Compound, Symmetry, Case, Functional, Number of vacant C sites left, Number of vacant Si sites left, "Number of atoms left out of place (interstitial, shifted or on another element's site)", Number of atoms that took a like atom's site, Final distance of the struck atom from its site [Å]
SiC, P63mc, "recoil event initiated on the carbon sublattice, 4H stacking, struck atom on one of the non-equivalent sites with 4 Si first neighbours, 0 K cell of 192 atoms, knock-on direction [-1 0.52 0.48 0.73], tilted 45° from the vector to a bonded neighbour, Si atom 4.3 Å ahead along the recoil line and 0.9 Å off it, individual trajectory with 27.1 eV initial kinetic energy", r2SCAN molecular dynamics, 1, 0.00, 2, 0.00, 4.1